Computed values

At the RPBE//r²SCAN+rVV10 level, the reaction Hf(tfac)3* + Htfac(g) → Hf(tfac)4* + H* (on O) (tfac = trifluoroacetylacetonate) at a top Hf atom (originally bonded to 5 O) on bare amorphous HfO2 (1.19 nm² cell) (remark: not checked against measurements; a state may be metastable; crowded by its periodic images; one patch of a glass that a learned potential made) shows a reaction energy of the ligand's uptake of 1.15 eV.